Computed values

When interstitial N at the Si core of the basal 90° Shockley partial in carborundum (P6₃mc) (4H polytype, Burgers vector 1/3⟨1-100⟩, line along ⟨11-20⟩, glide plane (0001), core structure: glide set, with the single-period reconstruction, one defect per 12.3 Å of line) is calculated with HSE06 on r2SCAN geometries (remark: not checked against measurements), the (0/-1) transition level above the bulk valence band maximum for the defect in bulk material is 1.99 eV.

When Si on As's site at the As core of the perfect 60° dislocation in gallium monoarsenide (F4̄3m) (Burgers vector 1/2⟨110⟩, line along ⟨110⟩, glide plane (111), core structure: glide set, with a 5/7 ring and a single period, one defect per 16.0 Å of line) is calculated with DFT-r2SCAN (remark: not checked against measurements; includes the potential of a charged line, which depends on the cell), the Fermi level above the bulk VBM at which the defect at the core changes between charge states +1 and -1 is 0.69 eV.